## Cu2ZnSnSeS3 (space group P1), electrons
r2SCAN with spin–orbit coupling results
remark: The undoped crystal's own electrons and holes change the coefficient by 10 μV/K or more up to 10¹⁸ per cm³ at 600 K and up to 10¹⁹ at 900 K, and the second set's often at heavier doping and lower temperature too. Those values hang on the gap, and on giving electrons and holes the same relaxation time. r2SCAN usually makes a gap too narrow. HSE06 gives these bands a gap of 1.16 eV
Seebeck coefficient (1e+18 cm⁻³ doping, 900 K): -154 uV/K
Seebeck coefficient (1e+19 cm⁻³ doping, 900 K): -200 uV/K
Seebeck coefficient (1e+20 cm⁻³ doping, 900 K): -141 uV/K

## Ga(NH₃)F₃ (space group Aem2, no. 39), p-type conduction
r2SCAN with spin–orbit coupling results
remark: The holes are so heavy that they may hop rather than move in bands, which the calculation assumes
Seebeck coefficient (1e+18 cm⁻³ doping, 900 K): 893 uV/K
Seebeck coefficient (1e+19 cm⁻³ doping, 900 K): 695 uV/K
Seebeck coefficient (1e+20 cm⁻³ doping, 900 K): 496 uV/K
Seebeck coefficient (1e+21 cm⁻³ doping, 900 K): 297 uV/K